C15 LuFe2 by DFT (LDA) → E_f -0.14 eV/atom
tetragonal TlS (I4/mcm, no. 140) by rev-vdW-DF2 → E_f -0.25 eV/atom; vs measured: formation enthalpy = -52.72 kJ/mol (298 K)